First-principles data

1. CrSeBr (space group P3m1): rMS-RPBEl hole mass (harmonic mean over directions) 1.003 m_e, largest spin moment on one atom 3.167 μB